Calculated properties

Compound	Symmetry	System	Functional	Remark	Result
alpha-cristobalite SiO2 (101) surface carrying 4.9 × 10¹⁴ single silanols/cm²	-	band of the O-H stretch of weakly hydrogen-bonded OH bonded to Si (the higher in wavenumber of 2 such; 4 modes per cell), supercell cross-section 1.6 nm²	rev-vdW-DF2	such values missed their lab check in r2SCAN+rVV10	ω_harm (intensity-weighted mean) 3626 cm-1
bare Mo(110)	-	band of the rock of CH3 bonded to N (the highest in wavenumber of 4 such; one mode per cell) at the reacting site before the step NMe2* → NMe* + CH3* (earlier: NMe2 is adsorbed alone), 1.1 nm² cell	r²SCAN+rVV10	such values missed their lab check in r2SCAN+rVV10	harmonic frequency ω 1195 cm-1; harmonic band position after H → D exchange 1061 cm-1
bare Si(001)-2×1	-	band of the bend of SiH bonded to C and two Si (mixed with the C-Si stretch of SiH2 bonded to C and Si; skeletal bend at C bonded to four Si; the highest in wavenumber of 3 such; one mode per cell) at the reacting site after the step Si2H6(g) → Si2H5* + H* (at the two atoms of one dimer (bare Si and bare C)), supercell cross-section 2.4 nm²	r²SCAN+rVV10	the product may have lower forms	harmonic frequency ω 826 cm-1
bare Ru(0001)	-	band of the umbrella of CH3 bonded to C (2 modes per cell) at the reacting site after the step AlMe2(OiPr) → AlMe(OiPr)* + Me*, 1.0 nm² cell	rev-vdW-DF2	such values missed their lab check in r2SCAN+rVV10; the product may have lower forms	ω_harm (intensity-weighted mean) 1353 cm-1
β-Si3N4(10-10) functionalized with NH2 at 4.5/nm² and NH at 4.5/nm²	-	band of the antisymmetric C-H stretch of CH3 bonded to N (the 3rd highest in wavenumber of 3 such; one mode per cell) at the reacting site after the step N-H* + Hf(NMe2)4 → N-Hf(NMe2)3* + HNMe2, supercell cross-section 1.3 nm²	PBEsol	such values missed their lab check in r2SCAN+rVV10; the product may have lower forms	harmonic frequency ω 2826 cm-1
amorphous HfO2 with a surface OH density of 6.7 nm⁻²	-	band of the O-H stretch of weakly hydrogen-bonded OH bonded to two Hf (the higher in wavenumber of 2 such; one mode per cell) at the reacting site before the step O-HfCl3* + H2O → O-HfCl2(OH)* + HCl (earlier: HfCl4 binds at O-H and loses Cl as HCl), supercell cross-section 1.2 nm²	r²SCAN+rVV10	such values missed their lab check in r2SCAN+rVV10; one small patch, and a learned potential made the glass	harmonic frequency ω 3732 cm-1; harmonic band position after H → D exchange 2715 cm-1
wurtzite AlN	P63mc	interstitial N next to interstitial N, charge 0, C1 symmetry, local vibrational mode: the 3rd highest of 3	r2SCAN	-	harmonic frequency ω 1061 cm-1; vibrational frequency in the harmonic approximation with both defect N atoms labeled as ¹⁵N rather than ¹⁴N 1042 cm-1; harmonic frequency with ¹⁵N substituted for ¹⁴N at an N site 1.39 Å from the defect N atom 1047 cm-1
amorphous InGaZnO4 with 6.9 OH per nm²	-	band of the Si-H stretch of SiH2 bonded to two O (the higher in wavenumber of 2 such; one mode per cell) at the reacting site after the step O-H* + O-SiH2(NEt2)* → (O)2SiH2* + HNEt2 (earlier: SiH2(NEt2)2 binds at O-H and loses NEt2 as HNEt2), 1.2 nm² cell	PBEsol	such values missed their lab check in r2SCAN+rVV10; one small patch, and a learned potential made the glass; the product may have lower forms	harmonic frequency ω 2142 cm-1
wurtzite GaN	-	F-P pair (F_i–P_N), charge +3, C1 symmetry, local vibrational mode: the 3rd highest of 5, mainly a stretch of Ga-P, in a phonon gap	HSE06 at r²SCAN's lattice	its lab check passed, but had no case like this; the structure may be metastable in r2SCAN	harmonic frequency ω 475 cm-1
clean (111) surface of iridium	-	band of the skeletal bend at N bonded to two C and two Ir (mixed with the antisymmetric Ir-N stretch of N bonded to two C and two Ir; skeletal bend at Ir bonded to 9 Ir and N; the lower in wavenumber of 2 such; one mode per cell) at the reacting site after the step SiMe3* → SiMe2* + Me* (earlier: SiMe3(NMe2) dissociates at its bond to NMe2), supercell cross-section 1.0 nm²	rev-vdW-DF2	such values missed their lab check in r2SCAN+rVV10; the product may have lower forms	harmonic frequency ω 420 cm-1
4H-SiC	P63mc	Si on C's site next to Ti on Si's site, 4H polytype, charge +3, Cs symmetry, local vibrational mode: the 2nd highest of 6, mostly of atoms other than the defect's Si, in a phonon gap	r2SCAN	its lab check passed, but had no case like this; the ground state's spin is unsure	harmonic frequency ω 710 cm-1